Simulation summary

When monoclinic ordered W0.75Mo0.25Te0.25Se1.75 in Pm (+1.5% biaxial strain in the (001) plane) is calculated with PBE+D3(BJ), the longest Se–X distance (X = first-shell neighbor) is 2.683 Å and the strain perpendicular to the (001) plane is -1.465 %.